{"compound": "NaTl2CrF6", "space_group": "Fm-3m", "method": "DFT (r2SCAN)", "net spin moment [Bohr magnetons per atom]": 0.30}
{"compound": "FeO6TaZn2", "space_group": "No. 146", "method": "r2SCAN+U", "net spin moment [Bohr magnetons per atom]": 0.00}
{"compound": "Al2BeO6V", "space_group": "No. 33", "method": "r2SCAN+U", "remark": "the magnetic order is undecided", "net spin moment [Bohr magnetons per atom]": 0.00}
{"compound": "TlAl3Te5", "space_group": "Cmcm", "method": "r2SCAN+rVV10", "net spin moment [Bohr magnetons per atom]": 0.00}